- hexagonal ScFe<sub>3</sub>B<sub>2</sub> (scandium iron boride) in P6/mmm, hexagonal: DFT-PBEsol theoretical band gap E<sub>g</sub> 0.00 eV
- monoclinic Sc-Ag compound ScAg<sub>5</sub> in C2/m, monoclinic, +1% (010) biaxial strain: DFT-r2SCAN DOS near E<sub>F</sub> (about ±0.2 eV) 0.454 states/eV per atom, total energy per atom referenced to zero strain 0.403 meV per atom, average in-plane stress (tensile positive) 0.352 GPa
- Co4PdNi in P-6m2: DFT-r2SCAN magnetic moment per atom 1.41 μB per atom
- monoclinic HfTi<sub>4</sub>N (hafnium titanium nitride) in C2/c, monoclinic, +2.4% (010) biaxial strain: DFT-r2SCAN volume 16.3 Å³ per atom
- monoclinic Mg<sub>2</sub>MoO<sub>5</sub> (magnesium molybdenum oxide) in C2, monoclinic: CHGNet 0.3.0 (machine-learned potential) (remark: without LO-TO splitting) highest optical phonon frequency at Γ 715 cm^-1
- NbS<sub>2</sub> (niobium(IV) sulfide), nanosheet, uniaxial strain ε<sub>yy</sub> = +1%, y in-plane and ⊥ shortest lattice vector: DFT-PBEsol (remark: without LO-TO splitting) highest optical phonon frequency at Γ 402 cm^-1
- NaLi2AcBi2 in P-3m1: DFT-PBEsol calculated density 7.115 g/cm3, average nearest-neighbour interatomic distance 3.007 Å, a-axis lattice constant 4.845 Å, unit-cell parameter c 7.827 Å, average distance from the Bi site to its 10 nearest neighbors 3.226 Å
- tetragonal Hf-Ru-Pd compound Hf<sub>8</sub>Ru<sub>3</sub>Pd in P4/mmm, tetragonal: PET-OMat-S (machine-learned potential) E<sub>form</sub> -0.48 eV/atom
- monoclinic K<sub>2</sub>Ti<sub>4</sub>O<sub>9</sub> (potassium tetratitanate) in C2/m, monoclinic, -1.2% uniaxial strain parallel to [010]: DFT-HSE06 longest K–X distance (X = first-shell neighbor) 3.524 Å, average lateral strain 0.404 %
- orthorhombic CTe<sub>2</sub> (carbon ditelluride) in Pbcn, orthorhombic, -1.6% (001) biaxial strain: DFT (LDA) theoretical E<sub>g</sub>^dir 0.964 eV
- Y2GeC in P63/mmc: r2SCAN+SOC E<sub>form</sub> -0.63 eV/atom
- tetragonal AgBaNaS<sub>4</sub>Sn in I-4, tetragonal: DFT-r2SCAN B<sub>0</sub> 40 GPa